Computed values

compound & space group & system & theory & remark & result \\
\hline
wurtzite GaN & - & substitutional zinc impurity at the gallium site complexed with a substitutional arsenic impurity at the nitrogen site, charge -1, atom: Ga with 3 N at 1.94 to 1.95 Å and 1 As at 2.24 Å, 2.2 Å from the defect & HSE06 ΔSCF on r2SCAN geometries & such values missed their lab check, which had only other elements & ΔBE(Ga 2p) vs. defect-free bulk -0.60 eV \\
clean (-111) surface of monoclinic HfO2 & - & ordered monolayer of the carboxylic acid C8H8O2 (R-COOH → RCOO* + H*, R = benzyl, H* on a surface anion), 4.58 molecules per nm², 2 per cell & rev-vdW-DF2 & this kind of calculation missed its lab check & z_max(molecules) − z_max(uncoated surface), excluding H atoms 6.8 Å \\
a-Al2O3 between two TaN(001) contacts & - & Ta atom (bonded to 5 N at 2.18 to 2.30 Å, 1 O at 2.41 Å and 1 Ta at 2.81 Å; in the electrode's outer plane) in a stack & LAK ΔSCF on r2SCAN geometries & atoms' shifts narrowly missed their lab check; one small model of the interface; the stack has a lower, rebuilt form & ΔEB(Ta 4f) relative to TaF5 vapor (solid referred to the Fermi level, vapor to the vacuum level) -11.74 eV; Ta 4f BE shift vs. the electrode-interior average -0.06 eV \\
breaking of the germanium-germanium bond in Ge(GeH3)(OH)2-GeH3 (a molecular model of germanium) by the OH⁻ ion in water & - & 1 further explicit water, etchant at 1 mol/L, associative path & r2SCAN-D4/SMD//B3LYP-D4 & this method missed its lab check; with so few waters the separated reactants lie too high, so the etchant seems too reactive & relative Gibbs energy of the post-reaction complex (25 °C, separated reactants as zero) -16.5 kJ mol⁻¹ \\
ligand-exchange intermediate for WBr5(g) + TiCl4(g) → WBr4Cl(g) + TiBrCl3(g) & - & doublet, with both the old and the new bonds & ωB97X-D3(BJ) & - & d(Ti–Br) for the bond formed by the reaction 2.67 Å; MBO of the Ti–Br bond that forms in the reaction 0.53 \\
hydroxylated (101) face of α-cristobalite SiO2 with 4.9 OH nm⁻² present as single silanols & - & loss peak (mostly the C-H stretch of CH bonded to two C and Hf) in the infrared difference spectrum (after less before, reacting groups only, field normal to the surface, 20 cm-1 line width) of the step O-Hf(C5H5)2Cl* + H2O → O-Hf(C5H5)2(OH)* + HCl (earlier: HfCp2Cl2 binds at O-H and loses Cl as HCl), 1.6 nm² cell & r2SCAN+rVV10 & such values missed their lab check in r2SCAN+rVV10; the product may have lower forms & harmonic vibrational frequency 3266 cm⁻¹ \\
the aqueous cleavage of the Al-N bond of Al(NH2)2(NH3)-NHAl(NH2)2(NH3) (a cluster model of AlN) by H3PO4 & - & 3 further explicit waters, etchant at 1 mol/L, a path on which the metal first binds the new group & LC-ωPBE-D3(BJ)/SMD//B3LYP-D4 & this method missed its lab check; the metal has fewer neighbors than in many solids, so may react far more easily than its film; the metal may hold too few waters; ωB97M-V's barriers on metals are below measured ones; forms with a further bridge, which can be much lower, were left out & Gibbs energy of activation at 25 °C taken as the largest increase from the reactants or any preceding minimum 61.9 kJ mol⁻¹; decadic logarithm of the Eyring–Polanyi rate per bond in s⁻¹ at 25 °C with etchant at 1 mol dm⁻³ 2.0 \\
Ti5Si3 & P63/mcm & H trapped at a vacancy of Ti, the lowest of the inequivalent Ti sites, H next to 5 Ti & RPBE on rescaled r2SCAN geometries & not checked against measurements; includes the vacancy's move to another kind of site; a site further from the vacancy may bind it more & ZPE-uncorrected E_bind(H_i–vacancy) with attraction taken as positive -0.40 eV; vacancy trap binding energy for the hydrogen interstitial (attraction positive, r2SCAN ZPVE included) -0.42 eV \\
zinc-blende Si0.5Ge0.5 & - & substitutional phosphorus impurity at the germanium site, an ordered alloy, charge +1, Td symmetry & PBEsol at r2SCAN's lattice & - & mean bond length d_P–Si from the defect P to its 4 nearest Si atoms (64-atom host supercell, 1×1×1 k-mesh) 2.361 Å \\
the gas-phase protolysis Ni(CH2CHCH2)Cp + (CH3)3CNH2 → Ni((CH3)3CNH)Cp + CH3CHCH2 & - & - & r2SCAN-D4//ωB97X-D3(BJ) & the same calculation in ωB97M-V missed its lab check on activation energies & TS enthalpy relative to isolated reactants (triplet surface, T = 298 K) 99.7 kJ mol⁻¹ \\
diamond cubic Si & Fd-3m & interstitial Al, charge +2, 1 unpaired electron, no free-carrier scattering & HSE06 (partly with r2SCAN force constants) + T-matrix and Boltzmann transport & the same calculation in r2SCAN missed its lab check on dopants that give free carriers; leaves out scattering by the defect's spin or reorientation & lattice thermal conductivity κL (300 K, 1e17 defects/cm³) 174 W/(m·K); κ_lat(300 K) at a defect concentration of 1×10¹⁸ cm⁻³ 172 W/(m·K); lattice thermal conductivity at 300 K for a defect concentration of 1 × 10¹⁹ cm⁻³ 161 W/(m·K); phonon thermal conductivity at 300 K and a defect density of 1 × 10²⁰ cm⁻³ 115 W/(m·K); κ_lat(300 K) at a defect concentration of 1×10²¹ cm⁻³ 57.8 W/(m·K) \\
4H-SiC & P63mc & S on C's site next to a vacancy of Si, on the hexagonal site of Si and the quasi-cubic site of C, net spin 1 μB at charge +1 and 2 μB at charge 0 & hybrid DFT (HSE06) & the spin is unsure; may be a broken-symmetry spin state; such energies were too low in their lab check & vertical optical emission energy, conduction band to defect, charge +1 before capture 1.52 eV; vertical electron photoionization energy of the defect in charge state 0 2.18 eV; classical (Franck-Condon) emission energy for radiative hole capture at charge 0 0.96 eV; E_opt (vertical), hole photoionization to the valence band from charge +1 1.62 eV \\